Computed values

formula  case  functional  remark  Franck-Condon photoionization energy for hole release from charge +1 [eV]
monoclinic HfO2  Cr_Hf, net spin 1 μB at charge +1 and 2 μB at charge 0  DD-r²SCAN  the host also self-traps holes; such values missed their lab check  2.19